Simulation summary

We ran DFT-PBEsol on SnCO4 (P2, monoclinic) and found that its min. optical phonon freq. at Γ (imag. as negative) is 31.96 1/cm.

We ran DFT-PBEsol on LiNbO2 (P63/mmc, hexagonal) (-1% biaxial strain parallel to (11-20)) and found that its min. optical phonon freq. at Γ (imag. as negative) is 74.32 1/cm, its mean electronic dielectric constant ε_∞ is 8.577 and its direction-averaged n(0) is 2.929.

We ran PET-MAD-S 1.6 (machine-learned potential) on LiAlPCl (P63mc, hexagonal) and found that its min. optical phonon freq. at Γ (imag. as negative) is -128.7 1/cm.

We ran DFT-PBEsol on WAs (I41md) and found that its min. optical phonon freq. at Γ (imag. as negative) is 100.8 1/cm.

We ran GFN1-xTB (tight binding) on ordered Sn0.5Ge0.25Si0.25 (P3m1, trigonal) (1.5 GPa) and found that its min. optical phonon freq. at Γ (imag. as negative) is 15.87 1/cm.

We ran vdW-DF-cx on CaCl2-type CaBr2 (Pnnm, orthorhombic) ((100) biaxial strain, ε_∥ = +2.4%, ε_⊥ = 0) and found that its min. optical phonon freq. at Γ (imag. as negative) is 38.02 1/cm.

When LuGaAl2O6 (Cm) is calculated with MACE-MPA-0 (machine-learned potential), the min. optical phonon freq. at Γ (imag. as negative) is 70.72 1/cm.

We ran DFT-PBE on Mo6IrAu (Pm-3, cubic) and found that its min. optical phonon freq. at Γ (imag. as negative) is 86.27 1/cm.